Simulation summary

With HSE06 hybrid DFT, we obtain for K in an interstitial position (K<sub>i</sub>) in rhombohedral aluminum trifluoride (each chemical potential set to the energy per atom of the pure element) (remark: a lower state may be missing; not checked against measurements) a midgap formation energy of -0.56 eV, an equilibrium charge state for a mid-gap Fermi level of 1 e and a formation energy at the VBM for charge state +1 of -5.83 eV.
Calculations on Ta in an interstitial position (Ta<sub>i</sub>) in ordered AlSb<sub>0.5</sub>As<sub>0.5</sub> in P-4m2, tetragonal (atomically ordered alloy, each species in equilibrium with its pure elemental phase) with rev-vdW-DF2 with HSE06 band edges (remark: a lower state may be missing; not checked against measurements) yield a midgap formation energy of 3.06 eV and an equilibrium charge state for a mid-gap Fermi level of 1 e.
With HSE06 hybrid DFT, we obtain for Br incorporated on the F sublattice (BrF) in fluorite calcium difluoride (each chemical potential set to the energy per atom of the pure element) (remark: not checked against measurements) a midgap formation energy of 5.24 eV, an equilibrium charge state for a mid-gap Fermi level of 0.00 e, a formation energy at the VBM for charge state +2 of 0.65 eV and a formation energy at the VBM for charge state 0 of 5.24 eV.
With HSE06 hybrid DFT, we obtain for a substitutional I atom (ITe) in t-tellurium (each chemical potential set to the energy per atom of the pure element) (remark: an unsure finite-size correction; not checked against measurements) a midgap formation energy of 0.46 eV.
With r²SCAN+rVV10 with HSE06 band edges, we obtain for Ir incorporated on the Pb sublattice (IrPb) in rock-salt lead monoselenide (each chemical potential set to the energy per atom of the pure element) (remark: not checked against measurements) a midgap formation energy of 2.65 eV and an equilibrium charge state for a mid-gap Fermi level of 1 e.
With r²SCAN+rVV10 with HSE06 band edges, we obtain for Gd on Bi's site in rhombohedral Bi2Te3 in R-3m (with the pure elements as reservoirs) (remark: the guest's 4f shell is frozen; not checked against measurements) a midgap formation energy of -3.29 eV and an equilibrium charge state for a mid-gap Fermi level of 0.00 e.
With r²SCAN with HSE06 band edges, we obtain for B incorporated on the O sublattice (BO) in rhombohedral perovskite lanthanum aluminum oxide (each chemical potential set to the energy per atom of the pure element) (remark: an unsure finite-size correction; not checked against measurements) a midgap formation energy of 7.11 eV and an equilibrium charge state for a mid-gap Fermi level of 5 e.
With r²SCAN with HSE06 band edges, we obtain for H on Se's site in MgZn3Se4 in P-43m (an ordered alloy, with the pure elements as reservoirs) (remark: not checked against measurements) a midgap formation energy of 2.82 eV and an equilibrium charge state for a mid-gap Fermi level of 1 e.
Calculations on La incorporated on the Zn sublattice (LaZn) in ordered Mg<sub>0.125</sub>Zn<sub>0.875</sub>Se in F-43m, cubic (ordered alloy, 4b site with 4 Se nearest neighbors at an average distance of 2.47 Å, chemical potentials set to those of the pure elements) with rev-vdW-DF2 with HSE06 band edges (remark: not converged with the cell's size; not checked against measurements) yield a midgap formation energy of -1.49 eV and an equilibrium charge state for a mid-gap Fermi level of 1 e.
Calculations on Bi incorporated on the As sublattice (BiAs) in ordered In<sub>0.25</sub>Al<sub>0.75</sub>As in P-43m, cubic (atomically ordered alloy, each species in equilibrium with its pure elemental phase) with HSE06 hybrid DFT (remark: not checked against measurements) yield a midgap formation energy of 1.42 eV, an equilibrium charge state for a mid-gap Fermi level of 0.00 e and a formation energy at the VBM for charge state 0 of 1.42 eV.
With r²SCAN+rVV10 with HSE06 band edges, we obtain for interstitial B in Al4Sb3As in P-43m (an ordered alloy, in the growth that favours it most, with chemical potentials relative to the elements of -0.06 eV for B) (remark: a lower state may be missing; not checked against measurements) a midgap formation energy of 3.50 eV.
Calculations on Nb incorporated on the Zn sublattice (NbZn) in ordered Mg<sub>0.5</sub>Zn<sub>0.5</sub>Se in P-4m2, tetragonal (atomically ordered alloy, each species in equilibrium with its pure elemental phase) with r²SCAN+rVV10 with HSE06 band edges (remark: not checked against measurements) yield a midgap formation energy of 1.50 eV and an equilibrium charge state for a mid-gap Fermi level of 1 e.
With r²SCAN+rVV10 with HSE06 band edges, we obtain for La incorporated on the Mg sublattice (LaMg) in ordered Mg<sub>0.75</sub>Cd<sub>0.25</sub>Te in P-43m, cubic (atomically ordered alloy, each species in equilibrium with its pure elemental phase) (remark: not checked against measurements) a midgap formation energy of -0.71 eV and an equilibrium charge state for a mid-gap Fermi level of 1 e.
Calculations on Zr on In's site in InAl3P4 in P-43m (an ordered alloy, with the pure elements as reservoirs) with rev-vdW-DF2 with HSE06 band edges (remark: not checked against measurements) yield a midgap formation energy of -0.09 eV and an equilibrium charge state for a mid-gap Fermi level of 1 e.
With HSE06 hybrid DFT, we obtain for interstitial Fe in Dy2O3 in Ia-3 (with the pure elements as reservoirs) (remark: a lower state may be missing; a hybrid suits this metal reservoir poorly; the guest's 4f shell is frozen; not checked against measurements) a midgap formation energy of 1.83 eV, an equilibrium charge state for a mid-gap Fermi level of 2 e, a formation energy at the VBM for charge state +3 of -5.35 eV, a formation energy at the VBM for charge state +2 of -3.63 eV, a formation energy at the VBM for charge state +1 of -0.59 eV and a formation energy at the VBM for charge state 0 of 4.29 eV.
With r²SCAN with HSE06 band edges, we obtain for Pt incorporated on the B sublattice (PtB) in Al<sub>7</sub>BN<sub>8</sub> in Cm, monoclinic (ordered alloy, at the chemical-potential limit that minimizes the defect formation energy, μ_Pt = -0.25 eV and μ_B = -1.72 eV referenced to the elements) (remark: the host itself is unstable; the chemical potentials are unsure; not converged with the cell's size; not checked against measurements) a midgap formation energy of 2.97 eV.